First-principles data

BiSbSiO5 (Cm)
functional: HSE06
remark: doubtful: it includes the strain energy of another functional's geometry
energy relative to the composition-weighted average of Bi2SiO5 and Sb2SiO5 in their Cmc21 forms: 2.800 meV atom⁻¹